Simulation summary

r2SCAN+DMFT at 600 K with no U on the anions, paramagnetic, at long wavelengths predicts that the lithium titanium vanadium oxide LiTiVO4 [P4_3] (double counting: following, bands: r2scan, kelvin: 600, wavelength: 633) has a long-wavelength index of refraction from dynamical mean-field theory of 2.436.

DFT-r2SCAN gives ScPt2 intermetallic [I4_1/amd] a density of 14.77 g/cc, an energy relative to the most stable decomposition products of -27 meV per atom, an E_coh of 6.35 eV per atom and a DOS(EF) of 0.35 per eV per atom.

r2SCAN+rVV10 predicts that the holmium nickel germanide HoNi2Ge2 [I4/mmm] has a bulk elastic modulus of 137 GPa.

DFT-r2SCAN predicts that LaGeH [Pnma] has a shear modulus G of 49 GPa and a Young's modulus (Y) of 121 GPa.

DFT-r2SCAN predicts that the magnesium indium tantalum oxide Mg2InTaO6 [R3] has a shear modulus G of 86 GPa and a Young's modulus (Y) of 222 GPa.

In the lab, Pb3O4 (red lead, P42/mbc) shows a band gap of 2.25 eV. an optimally tuned hybrid with spin-orbit coupling gives the lead oxide Pb3O4 [Pbam] a calculated band gap of 1.97 eV.

DFT-r2SCAN gives the (010) facet of calcium platinum oxide Ca2PtO4 [Pbam] an E_surf of 1.49 J/m2.

DFT-r2SCAN predicts that the niobium indium carbide Nb8InC4 [C2/m] has a r2SCAN plasma frequency of 2.79 eV, a r2SCAN square-wire resistivity ρ (w = 8 nm, T = 300 K) of 53.1 μΩ cm, a r2SCAN electron-phonon resistivity at 77 K in the Ziman approximation of 8.01 μΩ cm, a Drude mean free time of electrons at 300 K from the r2SCAN functional of 9.3 fs, a phonon-limited TCR at 300 K of 0.399 % per K and a resistivity ratio of the least conductive to the most conductive direction at the r2SCAN level of 2.51.